Computed values

We ran DFT-r2SCAN on orthorhombic lanthanum silver tin oxide LaAgSn2O6 (#31) and found that its atomic volume is 13.0 Å³ per atom.

We ran r2SCAN+rVV10 on hexagonal Tl-Pb-Bi compound TlPbBi (#186) and found that its calculated bandgap energy is 0.00 eV.

When trigonal rhodium iridium hydride Rh2IrH (#164) is calculated with DFT-r2SCAN, the formation enthalpy is 0.04 eV/atom.

When tetragonal Ba-Ni-Sn compound BaNiSn3 (#107) is calculated with DFT-r2SCAN, the solar absorptance of a flat surface is 41 %, the plasmonic figure of merit −ε′/ε″ at 633 nm is 0.14, the power reflection coefficient at 633 nm is 59 %, the daylight transmittance at a film thickness of 10 nm is 22 %, the polarization contrast in reflectance at 633 nm is 1 points and the mean interband contribution to Im ε between 800 and 2500 nm is 31.0.